Computed values

According to r²SCAN, monoclinic Sc4GePSe2 [P2/m, no. 10] has an ε′(633 nm) of 6.3 and an imaginary part of the dielectric constant at a wavelength of 633 nm of 12.
According to r²SCAN, orthorhombic Sr3CaRh [Ima2, no. 46] has an ε′(633 nm) of -4.1 and an imaginary part of the dielectric constant at a wavelength of 633 nm of 7.8.
At the r2SCAN+U level, bilayer Ruddlesden–Popper LNO327 [Cmcm, no. 63] shows an ε′(633 nm) of 3.5 and an imaginary part of the dielectric constant at a wavelength of 633 nm of 1.6.
According to r²SCAN, tetragonal CoNi3Al4 [P4/mmm, no. 123] has an ε′(633 nm) of -1.0 and an imaginary part of the dielectric constant at a wavelength of 633 nm of 8.4.
According to r²SCAN, orthorhombic NdNi4Si [Cmmm, no. 65] has an ε′(633 nm) of -8.0 and an imaginary part of the dielectric constant at a wavelength of 633 nm of 17.
According to r²SCAN, Sc4Ir3Ag [R-3m] has an ε′(633 nm) of -6.9 and an imaginary part of the dielectric constant at a wavelength of 633 nm of 14.
According to r2SCAN+rVV10, orthorhombic Ba3AgAs4 [Immm, no. 71] has an ε′(633 nm) of 5.0 and an imaginary part of the dielectric constant at a wavelength of 633 nm of 10.
According to r²SCAN, TaRuAs [Pnma] has an ε′(633 nm) of 8.8 and an imaginary part of the dielectric constant at a wavelength of 633 nm of 28.
At the r²SCAN level, cubic BaPd3S4 [Pm-3n, no. 223] shows an ε′(633 nm) of 6.3 and an imaginary part of the dielectric constant at a wavelength of 633 nm of 11.
At the r²SCAN level, tetragonal HfRhPtAu [I-4m2, no. 119] shows an ε′(633 nm) of 4.5 and an imaginary part of the dielectric constant at a wavelength of 633 nm of 19.
At the r²SCAN level, SrLaAg2 [P4/mmm] shows an ε′(633 nm) of -4.5 and an imaginary part of the dielectric constant at a wavelength of 633 nm of 10.
According to r²SCAN, orthorhombic La2Rh2Ag [Immm, no. 71] has an ε′(633 nm) of 3.3 and an imaginary part of the dielectric constant at a wavelength of 633 nm of 19.